amorphous InGaZnO4, In atom (bonded to 6 O; 3.95 Å from the defect) at an O vacancy holding one H (charge +1; as H on metal; the missing O was bonded to 2 Ga and 1 Zn; nearest metals Ga at 1.8 Å, Zn at 1.8 Å, Ga at 2.9 Å, Zn at 3.8 Å and Ga at 3.9 Å) by r²SCAN (remark: not checked against measurements; a learned potential made the glass; without the cell's charged background, about 0.2 eV higher per unit of positive charge; with the core hole its sign may differ) -> initial-state In 1s binding-energy shift (relative to its element's mean in the defect-free film) 0.30 eV, initial-state In 1s binding-energy shift (relative to the same atom without the defect) -0.01 eV